Calculated properties

compound & space group & system & method & result \\
\hline
AlBN2 & P3m1 & at 10 GPa & DFT-PBE & theoretical electronic band gap 3.93 eV \\
Li6O2ClBr & P4/mmm & - & DFT-PBE & a-axis lattice constant 3.936 Å; cell parameter along the c axis 7.876 Å; density 2.572 g/cm³; mean nearest-neighbour distance 2.120 Å; shortest Li–X distance (X in the first shell) 1.931 Å; d_max from Li to its first coordination shell 2.007 Å \\
CuHg3S4 & Pmm2 & +2% biaxial strain in the (010) plane & DFT-PBEsol & D(E) averaged from about 0.2 eV below to about 0.2 eV above EF 0.420 states/eV per atom; strain energy 4.900 meV atom⁻¹; mean in-plane stress σ∥ (positive = tensile) 1.751 GPa \\
La2PbSnO6 & R-3, rhombohedral & - & DFT-PBE & density 7.022 g/cm³; mean nearest-neighbour distance 2.205 Å; a-axis lattice constant 6.221 Å; cell parameter along the c axis 14.81 Å; mean Sn-site bond distance (CN = 6) 2.108 Å \\